The (11-20) surface of MgLu (space group P-6m2) (8.2 Å film) was studied in PBEsol, where its DOS within ~0.2 eV of EF equals 1.559 states/eV per atom. Within PBEsol, a palladium atom occupying a copper lattice site in cubic Laves phase Be₂Cu (doped with 6.25% palladium) is found to have a DOS within ~0.4 eV of EF of 0.160 states/eV per atom. GaAlSbP (space group #8) was studied in PET-OMAD-S (machine-learned potential), where its bulk elastic modulus equals 62 GPa. Within BLYP, Pb substituting for Ga (next to 3 P and 1 Sb) in Ga2PSb (space group P3m1) (1 in 18) is found to have a DOS within ~0.4 eV of EF of 0.126 states/eV per atom. InAlP₂(11-20) (space group #156) (slab thickness = 4.0 Å) was studied in PBE (remark: doubtful: it includes the strain energy of another functional's geometry), where its specific surface energy equals 0.52 J/m². InGaPAs (space group R3m) was studied in PBE, where its heat of formation equals -0.29 eV/atom. Within SCAN, a neutral vacancy on the gallium sublattice (site 2 of 2) in GaAlN₂ (space group #156) (32-site supercell) is found to have a total magnetic moment per cell of 3 μ_B and a highest spin magnetic moment among all atomic sites of 0.283 μ_B. Within PBE, the (11-20) surface of MgCdSSe (space group P3m1) (6.3 Å film) is found to have a specific surface energy of 0.37 J/m². The (110) surface of Rb2NaCoF6 (space group Fm-3m) (6.1 Å film) was studied in revPBE (remark: doubtful: the cell isn't fully relaxed), where its work function Φ equals 5.24 eV. Al₃P₂As(11-20) (space group #156) (slab thickness = 3.9 Å) was studied in PBEsol, where its specific surface energy equals 0.75 J/m². Within LDA, a tungsten atom occupying a titanium lattice site in CrTiN₂ (space group #166) (1 out of 7) is found to have a DOS within ~0.4 eV of EF of 0.579 states/eV per atom, a spin polarization around the Fermi energy of 9.50 %, a total magnetic moment per cell of 13.28 μ_B and a highest spin magnetic moment among all atomic sites of 2.055 μ_B. Within LAK, Pt₂AuAg (space group #10) is found to have a DOS within ~0.4 eV of EF of 0.449 states/eV per atom. Within PET-OMat-S (machine-learned potential), CoPd(11-20) (space group #187) (slab thickness = 4.0 Å) is found to have a specific surface energy of 1.75 J/m². Within PBE, a neutral vacancy on the scandium sublattice (site 4 of 4) in ScAlN₂ (space group #156) (48-atom supercell, elemental reference states) is found to have a defect formation enthalpy ΔHf of 9.51 eV. Within PBEsol, WMoS₃Se (space group #156) is found to have a calculated maximum gap around the Fermi energy of 0.695 eV and a calculated E_LUMO − E_HOMO of 0.695 eV. Neutral interstitial oxygen in Ti₄GeSi₇ (space group #5) (24-site supercell) was studied in r²SCAN, where its DOS within ~0.4 eV of EF equals 0.337 states/eV per atom. The (010) surface of In5P2AsSb2 (space group Cm) (6.5 Å film) was studied in r²SCAN, where its conduction band minimum below the vacuum level equals 4.42 eV. Within r²SCAN+SOC, a (11-20)-oriented film of HfZr (ca. 10 Å thick) (remark: doubtful) is found to have a DOS within ~0.2 eV of EF of 0.663 states/eV per atom. Within SCAN, CuPt-ordered InGaAs₂(11-20) (space group #160) (slab thickness = 6.2 Å) is found to have a conduction band minimum below the vacuum level of 4.66 eV. Within PBE, the (0001) surface of α-quartz GeO2 (space group P3221) (7.6 Å film) is found to have an IP of 8.20 eV. cubic boron antimonide(110) (slab thickness = 9.3 Å) was studied in PBE, where its specific surface energy equals 1.22 J/m². Within r²SCAN, a neutral vacancy on the gallium sublattice (site 4 of 4) in Ga₄SeS₃ (space group #6) (32-site supercell) (remark: doubtful) is found to have a total magnetic moment per cell of 0.213 μ_B and a highest spin magnetic moment among all atomic sites of 0.031 μ_B. A neutral Na vacancy (11-fold site) in Na6PBi (space group P-6m2) (24-atom cell) was studied in AM05 (remark: doubtful), where its total magnetic moment per cell equals 0.192 μ_B and its highest spin magnetic moment among all atomic sites equals 0.016 μ_B. Within SevenNet-l3i5+D3(BJ) (machine-learned potential), Zr₂N₂ClBr (space group #160) is found to have a lowest zone-centre optic mode frequency (negative when imaginary) of 86.29 cm-1.